DFT results

Mo3WS8 in P-6m2 by PBE -> m<sub>h</sub>* (harmonic average over directions) 0.720 m₀
ordered Ge<sub>2.5</sub>Si<sub>0.5</sub>N<sub>4</sub> in Pm, -2% biaxial strain parallel to (100) by PBEsol (remark: doubtful) -> m<sub>h</sub>* (harmonic average over directions) 3.237 m₀
SnHf2SiO8 in Immm by PBE -> m<sub>h</sub>* (harmonic average over directions) 1.608 m₀
Li<sub>2</sub>H<sub>2</sub>SeO<sub>5</sub> in P2<sub>1</sub>, -2.4% axial strain in the [001] direction by SCAN (remark: doubtful) -> m<sub>h</sub>* (harmonic average over directions) 5.965 m₀
Cd<sub>4</sub>S<sub>2</sub>SeTe in Cm, -3% biaxial strain parallel to (001) by r2SCAN (remark: doubtful) -> m<sub>h</sub>* (harmonic average over directions) 0.331 m₀
fluorite zirconium oxide by PBEsol -> m<sub>h</sub>* (harmonic average over directions) 0.698 m₀
CdPbBr<sub>4</sub>, atomically thin sheet, under an in-plane biaxial strain of +1% by GLLB-SC -> m<sub>h</sub>* (harmonic average over directions) 1.259 m₀
Bi<sub>2</sub>Na<sub>2</sub>S<sub>3</sub>Te in Cm, -0.8% axial strain in the [100] direction by PBE -> m<sub>h</sub>* (harmonic average over directions) 0.732 m₀, E<sub>strained</sub> − E<sub>unstrained</sub> 0.263 meV per atom, uniaxial stress σ (positive in tension) -0.309 GPa
InSc<sub>3</sub>Y<sub>2</sub>N<sub>6</sub> in P3m1 by PBEsol -> m<sub>h</sub>* (harmonic average over directions) 0.406 m₀
Zr3Si3N8 in R3 by TPSS -> m<sub>h</sub>* (harmonic average over directions) 1.498 m₀
CuSbBr<sub>4</sub> in P2/m by r2SCAN (remark: doubtful) -> m<sub>h</sub>* (harmonic average over directions) 1.113 m₀
ZrGeO4 in Pmn21, +1.5% biaxial strain in the (100) plane by AM05 -> m<sub>h</sub>* (harmonic average over directions) 1.859 m₀
hafnium orthosilicate in Fmmm, +2.4% biaxial strain parallel to (100) by LDA (remark: doubtful) -> m<sub>h</sub>* (harmonic average over directions) 1.545 m₀
Y3BiO4Se2 in Amm2, -0.5% biaxial strain in the (010) plane by r2SCAN -> m<sub>h</sub>* (harmonic average over directions) 0.650 m₀, E<sub>strained</sub> − E<sub>unstrained</sub> 0.611 meV per atom, average in-plane normal stress (+ tensile, − compressive) -0.915 GPa
NbTlC<sub>2</sub> in P6<sub>3</sub>mc by PBE (remark: doubtful: the gap is so narrow that the bands may be inverted) -> m<sub>h</sub>* (harmonic average over directions) 0.678 m₀
Mg4GeSiO8 in F-43m by PBEsol+U -> m<sub>h</sub>* (harmonic average over directions) 2.089 m₀